Calculated properties

Al3 Co2 Nb1 (space group P4/mmm, No. 123), (110) slab, 8.0 Å film; DFT-PBEsol; work function: 4.61 eV
In1 O3 Sb1, substitutional mercury impurity at the indium site (HgIn) in a sheet, 1 in 6; sX-LDA (remark: doubtful: a missing or small moment may come from starting with too little spin, or none); work function: 6.22 eV
ordered Sc₀.₆Ga₀.₄N, film with its surfaces parallel to the (001) planes, about 8 Å thick ({110} on the underlying cubic axes), with P for the outermost N; optB88-vdW; work function: 4.93 eV
Co3 Fe1 Ga2 (space group P4/mmm, No. 123), (110) slab, 6.0 Å film; HSE12s (remark: doubtful); work function: 4.31 eV